First-principles data

With r²SCAN, we obtain for MgZr2Cu3 in P-3m1, trigonal a calculated Eg of 0.00 eV.
With HSE06, we obtain for Cu6GeMoS8 in P63mc, hexagonal a calculated Eg of 1.80 eV.
Calculations on Li4Ba2InBi3 in P-4m2 with HSE06 yield a calculated Eg of 0.00 eV.
Calculations on IrS2 in Pnma, orthorhombic with GW (G0W0@r²SCAN) yield a calculated Eg of 1.01 eV. When it is measured, the optical gap is 0.9 eV (298 K).
Calculations on MnCr2TaO8 in Cmmm, orthorhombic with HSE06 yield a calculated Eg of 1.02 eV.
Calculations on YWB3 in P21/m, monoclinic with r²SCAN yield a calculated Eg of 0.00 eV.
Calculations on Zr4Pd3Pt in Pm, monoclinic with r²SCAN yield a calculated Eg of 0.00 eV.
With HSE06, we obtain for C15H13MnNO5 in P-1, triclinic a calculated Eg of 2.53 eV.